Computed values

Sr2RhTaO6 (space group I4/m), holes by r2SCAN + SOC (remark: The undoped crystal's own electrons and holes change the coefficient by 10 μV/K or more up to 10¹⁸ per cm³ at 900 K, and the second set's often at heavier doping and lower temperature too. Those values hang on the gap, and on giving electrons and holes the same relaxation time. r2SCAN usually makes a gap too narrow. HSE06 gives these bands a gap of 2.99 eV) → Seebeck coefficient at 600 K and a carrier concentration of 1e+18 cm⁻³ 812 μV/K, Seebeck coefficient at 600 K and a carrier concentration of 1e+19 cm⁻³ 614 μV/K, Seebeck coefficient at 600 K and a carrier concentration of 1e+20 cm⁻³ 416 μV/K, Seebeck coefficient at 600 K and a carrier concentration of 1e+21 cm⁻³ 223 μV/K
Gd(SO4)Cl (space group P2_1/c) by DFT (r2SCAN) → rms displacement of Cl along the a axis at 298 K 0.103 Å, square root of the b-axis mean-square displacement of Cl at 298 K 0.126 Å, rms displacement of Cl along c at 298 K 0.118 Å, rms displacement of O along the a axis at 298 K 0.105 Å, square root of the b-axis mean-square displacement of O at 298 K 0.112 Å, rms displacement of O along c at 298 K 0.113 Å
Sr2MgBiSb (space group Cmc21) by r2SCAN+rVV10 and r2SCAN → average energy of the polar longitudinal-optic modes 19 meV
In2Te2Se (space group Cc) by r2SCAN and r2SCAN+rVV10 → highest polar LO phonon frequency 236 cm-1
Rb2CuVS4 (space group Fddd) by r2SCAN + SOC (remark: The undoped crystal's own electrons and holes change the coefficient by 10 μV/K or more up to 10¹⁸ per cm³ at 900 K, and the second set's often at heavier doping and lower temperature too. Those values hang on the gap, and on giving electrons and holes the same relaxation time. r2SCAN usually makes a gap too narrow. HSE06 gives these bands a gap of 2.32 eV) → intrinsic carrier density at 900 K 1.3e+17 per cm³
AgAl5Te8 (space group P-42m) by r2SCAN + SOC (remark: The undoped crystal's own electrons and holes change the coefficient by 10 μV/K or more up to 10¹⁸ per cm³ at 900 K, and the second set's often at heavier doping and lower temperature too. Those values hang on the gap, and on giving electrons and holes the same relaxation time. r2SCAN usually makes a gap too narrow. HSE06 gives these bands a gap of 1.63 eV) → intrinsic carrier density at 900 K 7.4e+16 per cm³
ordered Hg0.5Zn0.5Te (space group I-42d), electron carriers by r2SCAN + SOC (remark: The undoped crystal's own electrons and holes change the coefficient by 10 μV/K or more up to 10¹⁸ per cm³ at 900 K, and the second set's often at heavier doping and lower temperature too. Those values hang on the gap, and on giving electrons and holes the same relaxation time. r2SCAN usually makes a gap too narrow. HSE06 gives these bands a gap of 0.79 eV) → Seebeck coefficient at 900 K and a carrier concentration of 1e+18 cm⁻³ -190 μV/K, Seebeck coefficient at 900 K and a carrier concentration of 1e+19 cm⁻³ -125 μV/K
YScO2Te (space group P2_1/m) by HSE06 + SOC → intrinsic carrier density at 900 K 5.7e+14 per cm³